titanium niobium aluminum carbide (TiNbAlC) (space group P6̄m2, no. 187), biaxial ε∥ = -1%, (0001) plane by DFT-PBEsol → mean density of states in a window of roughly ±0.2 eV centred on EF 0.338 states/eV per atom, total energy per atom referenced to zero strain 3.177 meV per atom, half-trace of the in-plane stress tensor (compression negative) -3.799 GPa
TiNbNi₄Al₂ intermetallic (space group R3̄m, no. 166), lattice parameters set to TiNbRu₄Al₂ values by DFT-PBEsol → mean density of states in a window of roughly ±0.2 eV centred on EF 0.905 states/eV per atom
iron lead silicide (Fe₄PbSi₃) (space group R3, no. 146) by DFT (LDA) → mean density of states in a window of roughly ±0.2 eV centred on EF 1.044 states/eV per atom, spin polarization P close to the Fermi level -47.62 %, maximum site-projected spin moment 1.268 μ_B
NbP (space group Fm-3m) by WC (remark: doubtful) → mean density of states in a window of roughly ±0.2 eV centred on EF 0.726 states/eV per atom, mean carrier speed at the Fermi energy 6.815 10⁵ m/s